Computed values

According to PBEsol, P substituting for Ge (P_{Ge}) (site 5 of 6) in ordered Sn0.25Si0.25Ge0.5 (#156) (doped with 5.56% phosphorus) has a lattice constant a of 4.134 Å, a lattice constant c of 20.12 Å, a mean distance from the doped site to its 4 nearest neighbours of 2.508 Å and a change in volume per atom of -0.243 %.